First-principles data

formula; functional; remark; D(0 K) [eV]
gas-phase Sb-atom loss from the Sb(SiH3)⁺ cation to form SiH3⁺; ωB97M-V//ωB97X-D3(BJ); not checked against measurements; 2.04
gas-phase dissociation FeCpCl⁻ → FeCp⁻ + Cl; ωB97M-V//ωB97X-D3(BJ); not checked against measurements; 5.31
gas-phase dissociation Rh(allyl)3⁺ → Rh(allyl)2 + allyl⁺; ωB97M-V//ωB97X-D3(BJ); not checked against measurements; 3.04
the gas-phase dissociation CF2BrI⁺ → CF2I + Br⁺; ωB97M-V//ωB97X-D3(BJ); not checked against measurements; 4.45